Computed values

With r2SCAN with HSE06 band edges, we obtain for Se vacancy in Bi2O2Se in I4/mmm (remark: further charges may be stable) a charge-state transition level (+2/+1) referenced to the VBM of 1.09 eV, a charge-state transition level (+2/+1) under the CBM of 0.00 eV, a charge-state transition level (+1/0) referenced to the VBM of 1.09 eV and a donor ionization energy (+1/0) of 0.00 eV.
With r2SCAN with HSE06 band edges, we obtain for Ga on the Be site (Ga(Be)) in RbBe2P3O10 in C2/c a charge-state transition level (+1/-1) referenced to the VBM of 5.08 eV and a charge-state transition level (+1/-1) under the CBM of 2.52 eV.
With DD-RSH-CAM, we obtain for F on the O site (F(O)) in CNAS (Ca3Al3NbSi2O14) (2d site at (1/3, 2/3, 0.78)) (remark: further charges may be stable) a charge-state transition level (+1/0) referenced to the VBM of 5.90 eV and a donor ionization energy (+1/0) of 1.78 eV.
Calculations on a vacant Zn site (Va(Zn)) in ZnSnSbAs in Cc with r2SCAN+rVV10 with HSE06 band edges (remark: further charges may be stable) yield a charge-state transition level (0/-2) referenced to the VBM of 0.08 eV and a charge-state transition level (0/-2) under the CBM of 0.43 eV.
With HSE06, we obtain for a complex of H at an interstitial site and a vacant O site (H(i)–Va(O)) in sinoite (disilicon dinitride oxide) a charge-state transition level (-1/-2) referenced to the VBM of 6.46 eV and a charge-state transition level (-1/-2) under the CBM of 0.14 eV.
With HSE06, we obtain for interstitial I in PbIBr in Pnma (remark: further charges may be stable) a charge-state transition level (+3/+2) referenced to the VBM of 0.22 eV, a charge-state transition level (+3/+2) under the CBM of 3.04 eV, a charge-state transition level (+2/+1) referenced to the VBM of 0.23 eV, a charge-state transition level (+2/+1) under the CBM of 3.02 eV, a charge-state transition level (+1/-1) referenced to the VBM of 1.98 eV and a charge-state transition level (+1/-1) under the CBM of 1.27 eV.
With r2SCAN with HSE06 band edges, we obtain for Al on the Ge site (Al(Ge)) in Ca3Ge4 in P6_3/m (6h position, fractional coordinates 0.37, 0.06, 0.25) an acceptor ionization energy (0/-1) of 0.42 eV and a charge-state transition level (0/-1) under the CBM of 0.28 eV.
With r2SCAN+rVV10 with HSE06 band edges, we obtain for Mg on the Cu site (Mg(Cu)) in La2CuGaSe5 in Cmc2_1 (remark: further charges may be stable) a charge-state transition level (+1/0) referenced to the VBM of 1.39 eV and a donor ionization energy (+1/0) of 0.01 eV.